Calculated properties

Q: What does LAK on r²SCAN geometries give for an O atom (bonded to 2 In and 2 Zn; 2.88 Å from the defect) at interstitial H (charge -1; as H on metal; nearest metals In at 1.9 Å, Zn at 1.9 Å, Zn at 2.5 Å, In at 3.2 Å and In at 3.3 Å) in amorphous InGaZnO₄ generated with a cooling rate of 3 K/ps (remark: such values missed their lab check; a learned potential made the glass; usually not the lowest form at this charge; includes a lasting rearrangement of the glass)?
A: The ¹⁷O quadrupolar coupling constant C_Q is 3.32 MHz.